rev-vdW-DF2 gives cyclo-CH(O)CH$_2$CHCHCHCH adsorbed on Mo(110) a net Bader charge on the adsorbate of -1.61 e, a work function change on adsorption (one adsorbate per 1.12 nm²) of -0.91 eV and a highest harmonic wavenumber of the adsorbate of 3035 cm-1.
rev-vdW-DF2 predicts that the N$_2$ adsorbate on Ru(0001) precovered with ethylcyclopentadienyl at an areal density of 1.9 nm⁻² (in-plane cell area 1.59 nm²) has a net Bader charge on the adsorbate of -0.36 e, a work function change on adsorption of 0.10 eV and a highest harmonic wavenumber of the adsorbate of 2040 cm-1.
rev-vdW-DF2 gives cyclo-CH(O)CH$_2$CH$_2$CHCHCH$_2$CH$_2$CH adsorbed on Rh(111) a net Bader charge on the adsorbate of -0.53 e, a work function change on adsorption (one adsorbate per 1.01 nm²) of -1.23 eV and a highest harmonic wavenumber of the adsorbate of 2971 cm-1.
r2SCAN+rVV10 predicts that BuSH adsorbed on amorphous SiO2 with 4.1 OH per nm² (coverage 0.69 × 10¹⁴ cm⁻², molecular state) (remark: one small patch, and a learned potential made the glass; the surface is metastable, as it has a lower form) has a net Bader charge on the adsorbate of 0.09 e and a vacuum level shift on adsorption of -0.16 eV.
rev-vdW-DF2 gives O atom adsorbed on Ir(211) at an O precoverage of 7.7 nm⁻² (in-plane cell area 1.82 nm²) a net Bader charge on the adsorbate of -0.73 e, a work function change on adsorption of 0.04 eV and a highest harmonic wavenumber of the adsorbate of 484 cm-1.